Cd₂ZnS₂Se (P3m1) by PBE -> V/N 25 Å^3/atom
SnSi₅N₈ (R3̄m) by PBEsol -> incompressibility 274 GPa